First-principles data

crystal	symmetry	case	functional	remark	d(B–H) at the defect [angstrom]
wurtzite BeO	P63mc	B on Be's site next to interstitial H, charge -4, C1 symmetry	RPBE at r2SCAN's lattice	the structure may be metastable in r2SCAN	1.163